Simulation summary

Crystal & Space group & Case & Method & Remark & Result \\
\hline
W on Ga's site with added H near the interface of amorphous Al2O3 on β-Ga2O3(-201) & - & 7.0 Å into the β-Ga2O3 from interface 1 & HISS & one site in one model; shallow levels aren't counted; the passivant doesn't stay bonded at the defect; its depth differs with its charge & lowest-formation-energy charge state, EF at VBM of β-Ga2O3 4 e; stable charge with the Fermi level at the CBM of β-Ga2O3 0.00 e \\
SiHCl3 adsorbed on Si-terminated C54-TiSi2(111) precovered with 3.9 (Cp) per nm² & - & 1.82 nm² cell & rev-vdW-DF2 & the layer has a lower arrangement that the search missed & longest Cl-Si bond length in the adsorbate 2.05 angstrom; Si–H bond length in the adsorbate 1.48 angstrom \\
Mo (molybdenum) & Im-3m & C_i–S_Mo defect pair, 108-site supercell & RPBE on rescaled r2SCAN geometries & not checked against measurements; the interaction reaches far, so further shells and periodic images may matter & Eb of the most stable configuration found (Eb > 0 for attraction) 0.787 eV \\
bilayer of GaSe-type GaInSe2 (Se-Ga-In-Se from the bottom) on ZrSe2 sliding from AbC AccA to AbC BaaB stacking & - & sites lettered from the bottom, anions in capitals, strained to a common lattice & DFT-LDA & not checked against measurements & maximum interlayer shear stress for sliding out of AbC AccA stacking 426 MPa \\
single adsorbed iridium atom on (111)-oriented silver strained 3% in biaxial tension & - & - & r2SCAN+rVV10 & functionals disagree on its spin & place-exchange energy with a surface atom -1.721 eV \\
alpha-quartz silica & P3221 & interstitial H atom neighboring S at the O position (H(i)–S(O)), net spin 0 μB at charge +1 and 1 μB at charge 0, in a metastable form at charge 0 & HISS & a lower electronic state was found; one charge is never the lowest (negative U); one vibration describes it poorly; such values missed their lab check & Huang–Rhys factor on the q = +1 potential energy surface, starting from the q = 0 structure 55; ħω_eff, charge state q = +1, along the +1/0 configuration coordinate 87 meV; Huang–Rhys factor on the q = 0 potential energy surface, starting from the q = +1 structure 41; ħω_eff, charge state q = 0, along the +1/0 configuration coordinate 50 meV; 0 K emission peak width (FWHM) for capture of a VBM hole by the 0 charge state 0.96 eV \\
amorphous Ga-Zn-O with Ga:Zn = 1:2 & - & Zn atom (bonded to 4 O; 3.56 Å from the defect) at an O vacancy holding two H (charge +2; as one H on metal and a hydroxyl; the missing O was bonded to 2 Ga and 1 Zn; nearest metals Ga at 1.9 Å, Ga at 1.9 Å, Ga at 2.9 Å, Zn at 3.0 Å and Zn at 3.3 Å) & LAK on r2SCAN geometries & such values missed their lab check; a learned potential made the glass & ⁶⁷Zn quadrupolar coupling constant C_Q 26.7 MHz \\
beta-Si3N4 (0001) (clean surface) & - & C atom (in C6H14NSi; bonded to 2 H and C, and to Si of the surface; C-C 1.58 Å, C-surface Si 1.88 Å) of reacted SiH3(NiPr2) (split into C6H14NSi (on N and Si), H (on Si) and 2 × H (on N)), coverage 0.67 per nm² & r2SCAN ΔSCF on r2SCAN+rVV10 geometries & not checked against measurements; the surface is metastable, as it has a lower form; other products may be lower & C 1s binding energy shift relative to C bonded to 3 H and C in gas-phase SiH3(NiPr2) -0.63 eV; C 1s chemical shift in the initial-state approximation, referenced to carbon bonded to 3 H and one C in the free SiH3(NiPr2) molecule 1.08 eV; ΔBE_final-state(C 1s) vs. C bonded to 3 H and C in SiH3(NiPr2)(g) -1.71 eV \\
oxygen vacancy (V_O) in the vicinity of the β-Ga2O3(-201)/amorphous SiO2 interface & - & 1.2 Å into the β-Ga2O3 from interface 2, at a site bonded to 3 Ga + 1 Si & r²SCAN & one site in one model; not converged with the cell's size; the same calculation in HSE06 missed its lab check & disproportionation energy U_eff for 2 D^q → D^(q+1) + D^(q−1), q = +1 -0.83 eV \\
model 2 of the SiO2/Si(001) interface & - & Si dangling bond (backed by three Si, a centre of the Pb family) with added F near the interface, 1.3 Å into the Si from interface 2 & HSE & one site in one model; the site was built around H, so may be tight; a lower structure may be missing; not checked against measurements & passivation reaction energy referenced to molecular F2 (EF at Si mid-gap, negative = exothermic) -4.61 eV; reaction energy for passivation by HF with release of 1/2 H2 (EF at Si mid-gap, negative = exothermic) -1.70 eV \\
aqueous conversion of [Ni(HO2)(H2O2)(O2)(H2O)3] (octahedral, quartet, ligand bound by 2 O and 1 OH, protonated at O ×2 and coordinated O) to [Ni(HO2)(H2O2)(O2)(H2O)2] (square pyramidal, doublet, ligand bound by 2 O and 1 OH, protonated at O ×2 and coordinated O) & - & balanced by liquid water; ligand, in any protonation state: peroxide & LC-ωPBE-D3(BJ)/SMD//B3LYP-D4 with no outer waters & not checked against measurements; a ligand is largely a radical, so the oxidation state is only formal & standard Gibbs energy difference (products − reactants) at 25 °C 23.5 kJ mol⁻¹ \\
SiO2/GaN(1-100) interface & - & Ga atom (bonded to 2 O at 1.78 to 2.12 Å and 2 N at 1.93 to 1.94 Å; 2.1 Å from the defect's centre; 0.6 Å into the GaN from the interface) at an N vacancy (charge +1; 0.6 Å into the GaN from the interface) in a stack & HSE06 ΔSCF & atoms' shifts narrowly missed their lab check; one small model of the interface; atoms move off their sites & Ga 2p XPS chemical shift relative to the average binding energy inside defect-free GaN 1.24 eV \\
scission of SiH3N(CH3)2* into N(CH3)2* and SiH3* on Si-terminated WSi2 (112) in its tetragonal form, precovered with 14.5 F atoms per nm² & - & 1.24 nm² cell & rev-vdW-DF2 & the layer has a lower arrangement that the search missed; the barrier may be too high, as the path starts above the reactants' lowest state; the surface itself rearranges; the layer rearranges into a higher form than its reference, and a lower one may exist; may include a further rebuilding of the surface & N-Si bond length in the transition state (breaking bond) 2.47 angstrom; imaginary frequency of the transition state (magnitude, rigid slab) 127 cm-1; net Bader charge of the adsorbate at the transition state -0.20 e; E_ZPE(TS) − E_ZPE(IS) -0.10 eV \\
diamond cubic silicon & - & monovacancy neighboring a substitutional Bi dopant (V(Si)–Bi(Si)), charge 0, spin 1/2, about Cs symmetry, nucleus: Si with 4 Si at 2.36 Å, 3.83 Å from the atom with the most spin, mean of 2 alike & DD-PBE0 on HSE06 geometries & the ground state is unsure; may be spin-contaminated & atomic spin population (Voronoi partitioning) 0.033 electrons \\
interstitial H in amorphous In-W-Zn oxide (In:W:Zn = 3:1:2) & - & 155-atom sample no. 3 & HSE06 + transition-state theory with r2SCAN prefactors & a learned potential made the glass; the activation energy is too high, to judge by measurements on In-Ga-Zn oxides & Arrhenius Ea of defect diffusivity D, charge +1, 100–400 °C 1.27 eV; Arrhenius pre-exponential of the diffusivity as log10(D0 in cm²/s), q = +1, T = 100–400 °C -1.2 \\
amorphous HfO2 with 6.7 F atoms/nm² & - & surface F atom (bonded to Hf; accepting an H bond from N; 1.7 Å below the adsorbate-free surface's top heavy atom) beside intact adsorbed N2H4, coverage 0.84 per nm² & HSE06 ΔSCF on r2SCAN+rVV10 geometries & its lab check passed, but had no case like this; one small patch, and a learned potential made the glass; the surface is metastable, as it has a lower form; a bond of the surface opens & F 1s BE (vs. E_vac of the adsorbate-free surface, one-point calibration to experiment) 690.76 eV \\
Mo3Si (trimolybdenum silicide) & Pm-3n & nitrogen atoms inserted at random interstitial positions, 6.2 per 100 lattice sites & GGA-PBEsol & - & shortest N–N distance 2.60 angstrom; minimum N–Si nearest-neighbor distance 1.69 angstrom; minimum N–Mo nearest-neighbor distance 1.99 angstrom; shortest Si–Si distance 3.65 angstrom; minimum Si–Mo nearest-neighbor distance 2.41 angstrom; shortest Mo–Mo distance 2.33 angstrom \\
rhombohedral lanthanum aluminate & - & F at the O position neighboring Ca at the La position (F(O)–Ca(La)), in its lowest form at each charge & DD-r2SCAN & rough, as the host's stress is far from linear; the supercell may bias an open shell's anisotropy; depends on the cell's size; not checked against measurements & lowest principal elastic dipole moment at charge +1 and EF = Ev (positive sign: defect expands the lattice) -10.9 eV; second-largest principal value of the elastic dipole tensor Pij at q = +1 with the Fermi level at the valence band edge (positive sign for expansion) -2.7 eV; largest principal elastic dipole component, q = +1, Fermi level referenced to and set at the VBM (positive sign for lattice dilation) 10.0 eV \\
gas-phase reaction between Al(CH3)2Cl and atomic Br yielding Al(CH2)(CH3)Cl and HBr by abstraction & - & - & transition-state theory with Eckart tunneling on PBE0-D3(BJ)//ωB97X-D3(BJ) & the pair may be trapped as a complex & log10(k∞/cm³ molecule⁻¹ s⁻¹) at 100 °C -15.1; log10(k∞/cm³ molecule⁻¹ s⁻¹) at 200 °C -14.2; log10(k∞/cm³ molecule⁻¹ s⁻¹) at 300 °C -13.6; log10(k∞/cm³ molecule⁻¹ s⁻¹) at 400 °C -13.2 \\
YAl3N4 & Cm & Nb on Y's site, an ordered alloy & r²SCAN & this charge state isn't settled & QTAIM charge of the Nb atom with the defect in the 0 charge state 1.69 e \\
clean diamond(001)-2×1 & - & neutral Si atom on C's site, 1.01 nm² cell & r2SCAN+rVV10 & this method missed its lab check; a structure isn't fully relaxed; its electronic state is in doubt & ΔE(9→4) under a dimer row, negative when favorable 1.15 eV \\
amorphous In-Zn-O with In:Zn = 1:2 & - & O atom (bonded to 2 In and 2 Zn; 3.66 Å from the defect) at an O vacancy with one H 2.9 Å away (charge -1; as H on metal; the missing O was bonded to 1 In and 3 Zn; the metals nearest to the vacant site are Zn at 1.5 Å, Zn at 1.6 Å, Zn at 1.9 Å, In at 2.7 Å and In at 2.9 Å) & LAK on r2SCAN geometries & such values missed their lab check; a learned potential made the glass; metals trap two of the electrons, and in HSE06 such forms are almost never as stable as charge +1 & ¹⁷O quadrupole coupling constant (C_Q) 2.42 MHz \\
loss of one O atom from adsorbed CHCCHO to the Rh(100) surface, leaving CHCCH* and O* & - & - & rev-vdW-DF2 & this method missed its lab check & energy barrier for the surface reaction from the adsorbed initial state 1.14 eV; transition-state energy relative to the gas-phase reactant -2.92 eV \\
rhombohedral barium titanate & R3m & interstitial Ru atom (Ru(i)) & HSE & a lower state may be missing; a further charge may be stable; a charge may not be stable; the carriers may be the host's own; this method missed its lab check & highest stable charge state 6 e \\
zinc-blende GaAs & F-43m & Si on Ga's site next to a vacancy of Ga, charge -1, spin 1/2, about C1 symmetry, nucleus: As with 3 Ga at 2.42 to 2.46 Å, 3.6 Å from the atom with the most spin & HSE & - & ⁷⁵As NQCC -42.7 MHz; EFG asymmetry parameter η 0.41; atomic spin population (Voronoi partitioning) 0.094 electrons; s contribution to the site's PAW-sphere spin magnetisation 0.009 electrons; p-projected spin magnetization within the atom's PAW sphere 0.047 electrons \\
rhombohedral yttrium oxyfluoride & R-3m & Pt at the Y position (Pt(Y)) & DD-RSH-CAM & a further charge may be stable; the carriers may be the host's own; a charge may not be stable & highest stable charge state 3 e \\
amorphous In-Ga-Zn oxide (In:Ga:Zn = 1:4:1) & - & O atom (bonded to 3 Ga at 1.81 to 1.95 Å), defect-free, quenched sample 8 & r2SCAN with semicore states & such values missed their lab check; a learned potential made the glass & ¹⁷O quadrupole coupling constant (C_Q) 4.91 MHz \\
α-gallium nitride & - & Zn at the Ga position neighboring Li at the Ga position (Zn(Ga)–Li(Ga)), net spin 1 μB at charge 0 and 2 μB at charge -1, in a metastable form at charge -1 & r²SCAN & the spin is unsure; such values missed their lab check & E_rel (q = 0, from the q = -1 geometry) 0.92 eV; Huang–Rhys factor on the q = 0 potential energy surface, starting from the q = -1 structure 33; ħω_eff, charge state q = 0, along the 0/-1 configuration coordinate 25 meV; ħω_eff, charge state q = -1, along the 0/-1 configuration coordinate 27 meV; 0 K emission peak width (FWHM) for capture of a VBM hole by the -1 charge state 0.41 eV \\
a shorted capacitor of polar (Pca21) HfO2 (111) between Pd(111) electrodes & - & 6 cation planes thick, fcc Pd strained to fit the film, abrupt single-domain model, polarization counted from cubic fluorite & RPBE on r2SCAN+rVV10 geometries & the same calculation in r2SCAN+rVV10 missed its lab check; includes any change in the interface's bonding & ΔφBn on switching P from pointing toward the electrode to pointing away from it 0.16 eV \\
CuAu-I ordered As2GaIn & - & Ga monovacancy neighboring Te at the As position (V(Ga)–Te(As)), an ordered alloy, in its lowest form at each charge & r²SCAN & not checked against measurements & lowest principal elastic dipole moment at charge -2 and EF = Ev (positive sign: defect expands the lattice) -2.7 eV; second-largest principal value of the elastic dipole tensor Pij at q = -2 with the Fermi level at the valence band edge (positive sign for expansion) -2.4 eV; largest principal elastic dipole component, q = -2, Fermi level referenced to and set at the VBM (positive sign for lattice dilation) 0.6 eV \\
O interstitial near the HfSiO4–Si(001) interface & - & 7.8 Å into the Si from interface 2, the lower (001) face of Si against HfSiO4, bonded to 2 Si at charge 0 & TASK & one site in one model; shallow levels aren't counted & q for all EF within the Si band gap 0.00 e \\
Al_5/F-TiN(111) (full F layer on the next N sites) & - & lowest form found, unreacted with the surface & RPBE & the same calculation in r2SCAN+rVV10 missed its lab check; the intact adatom is only metastable; a larger cell may hold a lower, longer shape; rests on an intact structure that is metastable against reacting with the surface; an idealized termination & energy per atom to break the cluster up completely into isolated adatoms on the surface 0.68 eV; detachment energy of one atom to an isolated adatom 1.44 eV \\